Relaxed structures from a DFT study of Be on Hf's site in HfZrO4 (P-1)

They can include metastable forms and reference structures, such as a clean host or a free molecule. Learned potentials proposed many of the starting structures, and made any amorphous part.

A periodic cell (BeHf11O48Zr12, charge -1, net moment 1 μB), relaxed in DD-RSH-CAM with forces of up to 0.26 eV/Å left:
72
Lattice="-6.0065 5.1987 -5.2178 -6.0416 -5.2094 -5.2139 -3.3502 0.0228 10.493" pbc="T T T"
O -8.579 -0.918 -7.065
Zr -10.26 0.25 -6.747
Hf -7.338 -2.403 -6.264
Hf -7.355 2.85 -6.293
O -9.043 1.714 -5.965
O -10.975 -1.246 -5.324
O -6.424 -4.017 -5.224
O -6.262 1.355 -5.078
O -11.35 1.297 -4.998
O -8.189 -1.679 -4.435
O -8.094 3.549 -4.44
Hf -9.86 -2.8 -4.109
Hf -9.777 2.425 -4.109
Zr -6.969 -0.198 -3.797
Zr -12.072 -0.215 -3.64
O -8.619 0.916 -3.356
O -10.492 -1.326 -2.7
O -5.341 3.878 -2.735
O -5.551 -1.254 -2.599
O -5.797 1.387 -2.468
O -10.89 1.353 -2.416
O -5.925 -3.986 -2.302
O -12.815 -0.909 -1.785
O -7.576 -0.907 -1.819
O -2.578 -0.887 -1.826
O -7.707 4.281 -1.829
Zr -9.342 0.231 -1.47
Zr -4.244 0.27 -1.474
Zr -14.524 0.269 -1.419
Hf -6.478 2.862 -1.088
Hf -6.481 -2.484 -1.009
O -3.089 1.752 -0.776
O -8.211 -3.518 -0.707
O -8.161 1.709 -0.74
O -10.033 -1.284 -0.101
O -4.916 -1.261 -0.093
O -10.454 1.253 0.177
O -5.382 1.287 0.157
O -12.345 -1.72 0.835
O -7.251 -1.715 0.831
O -7.242 3.536 0.807
Hf -8.976 -2.829 1.143
Hf -8.932 2.401 1.135
Zr -6.063 -0.216 1.535
Zr -0.848 -0.107 1.512
Zr -11.161 -0.241 1.591
O -7.721 -4.246 1.933
O -12.836 0.912 1.886
O -7.737 0.915 1.858
O -2.613 0.944 1.855
O -9.594 -1.339 2.52
O -4.484 -1.319 2.502
O -9.609 3.888 2.535
O -10.073 -3.842 2.742
O -10.036 1.371 2.798
O -4.93 1.359 2.759
O -6.789 -0.893 3.441
Zr -3.351 0.228 3.711
Zr -8.494 0.254 3.766
Hf -5.566 -2.358 4.137
Hf -5.584 2.824 4.17
O -7.279 1.718 4.496
O -7.198 -3.566 4.589
O -4.026 -1.269 5.109
O -9.311 -1.089 5.081
O -9.095 3.949 5.151
O -4.49 1.26 5.375
Be -7.056 -3.173 6.089
O -6.267 -1.833 6.081
Hf -8.045 2.428 6.375
Zr -5.193 -0.237 6.779
O -6.887 0.873 7.088
